DFT results

The (001) surface of CaAg4P2 in P42/mnm (8.2 Å film) was studied in DFT (PBEsol), where its surface energy γ equals 0.86 J/m^2.

the (100) monoclinic RbAgO2 surface in No. 15 (d_slab = 16.3 Å) was studied in MACE-MPA-0+D3(BJ) (machine-learned potential), where its surface energy γ equals 0.64 J/m^2.

Within HSE06 hybrid DFT, the (10-10) hexagonal Nb2ZnAl3 surface in No. 194 (d_slab = 13.3 Å) (remark: doubtful: it includes the strain energy of another functional's geometry) is found to have a surface energy γ of 2.00 J/m^2.

the (110) tetragonal La2ScZn surface in No. 99 (d_slab = 10.0 Å) was studied in N12-SX (remark: doubtful: it includes the strain energy of another functional's geometry), where its surface energy γ equals 0.95 J/m^2.

The (100) surface of BaAu3Ge in I4mm (4.7 Å film) was studied in DFT (PBEsol), where its surface energy γ equals 0.75 J/m^2.

the (11-20) rhombohedral Ba4N2HBr surface in No. 166 (d_slab = 10.0 Å) was studied in r2SCAN+D3(BJ)-ATM, where its surface energy γ equals 0.62 J/m^2.

The (100) surface of Zr4Zn2S in C2/m (13.3 Å film) was studied in DFT-LDA (remark: doubtful: it includes the strain energy of another functional's geometry), where its surface energy γ equals 2.13 J/m^2.

the (11-20) trigonal BaSrCu2Si2 surface in No. 164 (d_slab = 6.1 Å) was studied in DFT (PBEsol), where its surface energy γ equals 0.96 J/m^2.